Q: What does vdW-DF give for tetragonal ordered Sn0.2Si0.3Ge0.5 in I-4m2 (remark: without LO-TO splitting)?
A: The top optical phonon is 358 cm-1.

Task: estimate the GGA-PBEsol result for tetragonal hafnium oxide (remark: doubtful).
Answer: Poisson's ratio (Hill average) 0.333
As measured, HfO2 (phase not stated) has a Poisson's ratio of 0.2.

Task: estimate the PBE+D3(BJ) result for monoclinic TaPt3Se8 in P2/m (+3.6% equibiaxial strain in (100), other strain components zero).
Answer: mean distance to the nearest neighbour 2.560 Å, shortest distance from Se to its first shell of neighbours 2.529 Å and longest distance from Se to its first shell of neighbours 2.642 Å

Task: estimate the PBEsol+D3(BJ) result for Mg2SnSiO6 in R3 (remark: without LO-TO splitting).
Answer: top optical phonon 707 cm-1

Q: What does GGA-PBEsol give for a 2D sheet of CuSn3O4 (in-plane uniaxial ε = +6%, ⊥ shortest lattice translation, other dimensions kept constant)?
A: The mean distance to the nearest neighbour is 2.071 Å, the height between the outermost atoms is 2.287 Å, the shortest distance from Cu to its first shell of neighbours is 1.956 Å and the longest distance from Cu to its first shell of neighbours is 1.956 Å.

Task: estimate the PBEsol+U result for orthorhombic HfV3O8 in Pmmm.
Answer: net moment 0.25 μB/atom

Q: What does GGA-PBE give for ScTaN2 in P63/mmc (+0.75% shear strain between [11-20] and [0001])?
A: The density of states within about 0.2 eV of the Fermi level is 0.016 states/eV per atom, the energy relative to the unstrained cell is 0.380 meV/atom and the shear stress is 1.440 GPa.

Task: estimate the DFT-LDA result for orthorhombic TiTa in Cmmm (ε_biax = -0.5% in the (010) plane) (remark: doubtful: it includes the strain energy of another functional's geometry).
Answer: energy relative to the unstrained cell -4.511 meV/atom